{"compound": "Mg2CuGa3", "space_group": "Pmm2", "method": "rMS-RPBEl", "computed bandgap energy [eV]": 0.00}